compound  symmetry  functional  cell volume per atom [A^3/atom]
La2BiTe  Pmmm  r²SCAN+SOC  35.5
C6H5BrN2  P-1  r²SCAN+D3(BJ)  12.1